Formula & Case & Method & Mean anion displacement relative to the cations [angstrom] & Average dynamical charge per anion along the switching path [e] \\
\hline
w-AlN:In with In at 8.33% of cation sites & (0001)-oriented film at +3% epitaxial strain, biaxial, one Al44In4N48 special quasirandom structure, uniform switching through the hexagonal layered (h-BN-type) phase & r2SCAN+rVV10 & 1.088 & -3.05 \\